DFT results

According to r2SCAN + T-matrix, iron on the carbon site (FeC) in 3C-SiC [F-43m] (neutral, Fe relaxed off the site, like an interstitial beside a vacancy) (remark: not checked against measurements) has a resonant phonon-scattering frequency of 3.7 THz.
At the PBEsol (partly with r2SCAN force constants) + T-matrix level, iron at an interstitial site (Fe(i)) in diamond (C) (charge -2) (remark: not checked against measurements; from a small supercell, whose images affect the defect strongly) shows a resonant phonon-scattering frequency of 7.9 THz.
At the r2SCAN + T-matrix level, arsenic on the aluminum site (AsAl) in AlN (charge -2, As relaxed off the site) (remark: not checked against measurements; the defect's scattering is probably a little low; a weak resonance can come from the cell's size) shows a resonant phonon-scattering frequency of 2.9 THz.